Simulation summary

Crystal & Space group & System & Functional & Remark & Result & lab value \\
\hline
Ru2PtNi & Cmmm & +0.8% biaxial strain in the (100) plane & r2SCAN meta-GGA & - & volume 13.4 Å3/atom & - \\
Nb2CuSn & P4/mmm & - & SevenNet-l3i5 (machine-learned potential) & without LO-TO splitting & highest Γ-point phonon frequency 223 cm⁻¹ & - \\
ZrSn₂O₆ & P3̄1m & - & RPA@r2SCAN & - & E_f -2.42 eV atom⁻¹ & - \\
LiGeSb & P6₃mc & - & r2SCAN meta-GGA & - & density of states N(E) averaged over approximately EF ± 0.2 eV 0.108 states/eV per atom & - \\
CdZnHg₂Se₃Te & Cm & - & r2SCAN meta-GGA & - & E_f -0.45 eV atom⁻¹ & - \\
AgYTe2 & R3m & - & HSE06 hybrid DFT & - & volume 37.5 Å3/atom & - \\
AgIn₂ & R3̄m & - & r2SCAN meta-GGA & - & density of states N(E) averaged over approximately EF ± 0.2 eV 0.378 states/eV per atom; mean Fermi speed 11.78 10⁵ m/s & - \\
Ti₃Si & Pm3̄n & - & DFT-LDA & - & lowest optical-branch frequency at the BZ center (negative for an imaginary mode) 177.6 cm⁻¹ & - \\
Pb₃SeTe₂ & Immm & - & DFT-LDA & - & calculated smallest valence-to-conduction band gap at the same k-point 0.422 eV & - \\
Pd₂Cu₃ & C2/m & - & GGA-PBEsol & - & E_f -0.09 eV atom⁻¹ & - \\
TaW & Cmme & - & r2SCAN meta-GGA & - & speed of sound (shear waves, polycrystal) 2.316 km/s; θD^el 301.4 K & - \\
CBrN & Pmmn & at 2 GPa & HSE06+D3 & - & lattice constant a 3.763 angstrom; lattice parameter b 5.563 angstrom; lattice parameter c 5.653 angstrom; mass density 2.972 g/cc; average nearest-neighbor distance 1.361 angstrom; minimum first-shell coordination distance d_min of N 1.156 angstrom & CBrN (Pmmn) at ambient pressure: density = 2.005 g/cm³ \\